First-principles data

Au2PdIn3Sn6 in Cm, -1.5% biaxial strain in the (100) plane by PBEsol => longest center-to-vertex distance in the Au coordination polyhedron 2.933 Å, ε⊥ (normal to the (100) plane) 2.157 %
Fe8Ni3Si5 in Pm-3m by PBE => magnetic moment per atom 0.43 μ_B/atom
rhombohedral Ca2Pr3FeAl8 in R3m by PBE => average volume per atom 22.7 Å3/atom
α-SnO in P4/nmm by LDA (remark: doubtful: it includes the strain energy of another functional's geometry) => relative energy vs. the Cmce polymorph -143.3 meV per atom
orthorhombic Ni2GeSi in Pmc21, under biaxial strain of +3% in the (001) plane by LDA => average volume per atom 12.6 Å3/atom
orthorhombic SrSc2NbO6 in Pmc21 by MACE-MPA-0 (machine-learned potential) (remark: without LO-TO splitting) => highest-frequency Γ mode without LO–TO splitting 636 cm⁻¹
AlB3N2P2, sheet by SCAN => ionization potential (IP) 5.49 eV
rhombohedral CdCuSSe in R3m by PBEsol => average volume per atom 17.8 Å3/atom
monoclinic Ni4SiGe3 in Pm by PBE => average volume per atom 13.5 Å3/atom
rock-salt gallium nitride in Fm-3m, +1.6% strain applied along the [111] axis by PBE => a-axis lattice constant 4.286 Å, density 7.067 g/cm³, average nearest-neighbour interatomic distance 2.143 Å, shortest bond length from N to its first coordination sphere 2.143 Å, longest center-to-vertex distance in the N coordination polyhedron 2.143 Å, average lateral strain -0.191 %; vs lab value: unstrained GaN (zincblende, wurtzite): density = 6.1 g/cm³ (300 K)
Co4Cu3Al7 in P3m1, +1.6% uniaxial strain along [11-20] by PBE => average lateral strain -0.463 %
HfSnO4 in P21/c by MACE-MPA-0+D3(BJ) (machine-learned potential) => relative energy vs. the P-4m2 polymorph -57.67 meV per atom
Ti3TaO8 in P2/m by MACE-MPA-0 (machine-learned potential) => bulk modulus B 174 GPa
NbReSe2Te2 in P-6m2, at 3 GPa by r2SCAN => DOS near EF (about ±0.2 eV) 0.859 states/eV per atom
tetragonal niobium tetratelluride (NbTe4) in P4/mcc by PBEsol => Voigt–Reuss–Hill shear modulus 21.19 GPa, VRH Young's modulus 53.89 GPa, single-crystal elastic constant C11 87.30 GPa, single-crystal elastic constant C12 19.69 GPa, single-crystal elastic constant C13 14.70 GPa, single-crystal elastic constant C33 81.10 GPa
tetragonal barium hafnium sulfide (BaHfS3) in P4mm by PET-OMAD-S+D3(BJ) (machine-learned potential) => lowest optical phonon frequency at Γ (imaginary shown as negative) 47.67 cm⁻¹